5-cation-layer free-standing (111) slab of cubic P-43m HfO2, each surface carrying 2 added H2O per 44 Å² by PBEsol on r²SCAN+rVV10 geometries (remark: not checked against measurements) => parent-crystal ΔE vs. bulk monoclinic (P21/c) 155.8 meV per cation